Simulation summary

1. Ni2Pd5Sb (I4/mmm): GGA-PBEsol min. optical phonon freq. at Γ (imag. as negative) 101.9 cm⁻¹
2. SrMg2P2O8 (R3m): SevenNet-l3i5 (machine-learned potential) min. optical phonon freq. at Γ (imag. as negative) -215.8 cm⁻¹
3. AlY3O6 (R3), under 12 GPa: GGA-PBEsol min. optical phonon freq. at Γ (imag. as negative) 161.3 cm⁻¹, relative permittivity ε_r (electronic contribution, averaged over directions) 4.297, directionally averaged long-wavelength refractive index 2.073, optical anisotropy Δn (n_e − n_o) -0.072
4. PdSr3Ca (I4mm): PET-MAD-S 1.6 (machine-learned potential) min. optical phonon freq. at Γ (imag. as negative) 51.92 cm⁻¹
5. In3Rh (Cmcm): MACE-MPA-0 (machine-learned potential) min. optical phonon freq. at Γ (imag. as negative) 55.15 cm⁻¹
6. C5H8N4O4 (Cc), under 6 GPa: rVV10 min. optical phonon freq. at Γ (imag. as negative) 76.40 cm⁻¹
7. LaSc2O4 (Cmcm): GGA-PBEsol min. optical phonon freq. at Γ (imag. as negative) 97.98 cm⁻¹
8. C5H7N11O6 (P-1): rVV10 min. optical phonon freq. at Γ (imag. as negative) 35.71 cm⁻¹